Calculated properties

DFT-PBEsol predicts that trigonal ordered HgS0.125Se0.875 (space group P3m1) has an energy of formation of -0.20 eV per atom.
SG4 gives rhombohedral BTe (space group R-3m) (remark: doubtful: it includes the strain energy of another functional's geometry) an energy of formation of 0.20 eV per atom.